First-principles data

Crystal	Space group	Case	Functional	Remark	Result
Ca2RuCuZn6	C2/m	-	r2SCAN+SOC	-	average DOS within approximately ±0.4 eV of the Fermi level 0.399 states/eV per atom
Mg2LaPt2(100)	I4/mmm	8.1-Å-thick slab	hybrid DFT (HSE06)	doubtful	average DOS within approximately ±0.2 eV of the Fermi level 0.374 states/eV per atom
UPb2TeO8	P21/c	neutral O vacancy (site 3 of 4), 24-atom cell, from the pure elements	DFT (r2SCAN)	-	ΔEf 3.40 eV
Cs2Se(010)	Fdd2	9.6-Å-thick slab	HISS	-	E_vac − E_CBM 0.71 eV
In4NP2As	Pmm2	C substituting for N, 1 in 4	DFT (r2SCAN)	-	average DOS within approximately ±0.4 eV of the Fermi level 0.171 states/eV per atom
Y2NiZn	Fm-3m	platinum incorporated on the nickel sublattice, 1-in-8 replacement	DFT (r2SCAN)	-	substitution energy E_sub -2.07 eV
Mg2WPd9	P4/mmm	-	hybrid DFT (HSE06)	-	average DOS within approximately ±0.4 eV of the Fermi level 0.373 states/eV per atom
Fe5WSi4	P4/mmm	-	DFT-PBEsol	-	elastic constant C33 474.2 GPa; elastic constant C44 144.6 GPa; Voigt-Reuss-Hill Poisson ratio ν_VRH 0.272; polycrystalline longitudinal sound velocity 7.267 km s⁻¹; aggregate shear-wave velocity VS 4.068 km s⁻¹; Debye temperature from elastic constants 612.3 K
ScRuPtSn	I-4m2	neutral ruthenium on the scandium site, 32-site supercell	DFT-PBEsol	-	average DOS within approximately ±0.4 eV of the Fermi level 0.415 states/eV per atom
ordered Zn0.5Hg0.5As2	F222	-	SOGGA	-	average DOS within approximately ±0.4 eV of the Fermi level 0.134 states/eV per atom
RuPd2NiGe2	P42/nmc	-	PET-OMat-S (machine-learned potential)	-	lowest zone-center optical phonon frequency (negative if imaginary) 32.54 cm⁻¹
Hf2Fe3Sn	P63/mmc	neutral Hf vacancy, 36-atom cell, from the pure elements	DFT (r2SCAN)	-	ΔEf 3.15 eV
Cs2PtF4Cl2	I4/mmm	K substituting for Cs, 1 in 8	DFT (LDA)	doubtful: it includes the strain energy of another functional's geometry	substitution energy E_sub 0.31 eV
La6InGe2	P-62m	-	vdW-DF-C09	-	average DOS within approximately ±0.4 eV of the Fermi level 1.145 states/eV per atom
AsSeCl	P63mc	isolated sheet, 1L	rVV10	-	ΔEf -0.38 eV atom⁻¹
Sc5Al3N8	P4mm	neutral Sc vacancy (site 3 of 4), 32-atom cell	hybrid DFT (HSE06)	doubtful	total spin moment ms of the cell 0.500 Bohr magnetons; maximum spin magnetic moment on a single atom 0.633 Bohr magnetons